Computed values

Calculations on a 2D slab of Sn2Pt2S7Se (#8) (1L) with PBE+D3(BJ) (remark: doubtful) yield an ionization potential of 6.29 eV.

With PBEsol, we obtain for A-type Y2O3(0001) surface (11.8 Å slab) an ionization potential of 6.40 eV.

Calculations on InTe(101) surface (#140) (8.1 Å slab) with PBEsol yield an ionization potential of 4.25 eV.

Calculations on Au2O3(010) surface (#43) (6.4 Å slab) with PBEsol yield an ionization potential of 6.60 eV.

Calculations on a film, in (100) orientation, of HfO2 (approximately 10 Å thick, with S on the outermost O sites) with PBE yield an ionization potential of 6.56 eV.

With r2SCAN+rVV10, we obtain for a film, in (11-20) orientation, of GeTe (thickness t ≈ 8 Å) an ionization potential of 4.94 eV.

Calculations on the (010) surface of In2GaP2As (Imm2) (6.1 Å film) with LDA yield an ionization potential of 5.14 eV.

With PBE, we obtain for a 2D slab of MoSeS (#164) (1L) (remark: doubtful) an ionization potential of 5.24 eV.

With PBEsol, we obtain for ordered Sn0.5Si0.5O2(010) surface (#14) (6.8 Å slab) an ionization potential of 7.89 eV.

Calculations on AgAlO2(010) surface (#33) (6.9 Å slab) with LAK yield an ionization potential of 6.08 eV.

Calculations on the (11-20) surface of In3NPSb (P3m1) (6.1 Å film) with WC yield an ionization potential of 4.58 eV.

With RPBE, we obtain for GaBP2(11-20) surface (#156) (7.0 Å slab) an ionization potential of 5.08 eV.